Simulation summary

Tb5GeTe4 (I4/m)
functional: r²SCAN+rVV10
remark: 4f moments left out
magnetization M: 0.00 μB/atom

chalcopyrite copper indium ditelluride
functional: HSEsol
magnetization M: 0.00 μB/atom

Nb7Mo2 (Immm)
functional: r²SCAN
volume per atom: 17.4 Å3/atom

Sr7SiN6 (Pbcn)
functional: a learned potential, harmonic, on a structure that the potential relaxed and DFT didn't
lowest Γ-point optical phonon frequency from a machine-learned potential (negative if imaginary): 52 1/cm
highest Γ-point phonon frequency without LO-TO splitting (machine-learning potential): 731 1/cm
lowest cell-doubling zone-boundary phonon frequency (MLIP, imaginary modes shown as negative): 37 1/cm
frequency of the most unstable phonon mode with a machine-learned interatomic potential (negative, or 0 if all modes are stable): 0 1/cm
highest phonon wavenumber calculated with a machine-learning force field: 741 1/cm
⟨ωph⟩ (ML potential): 275 1/cm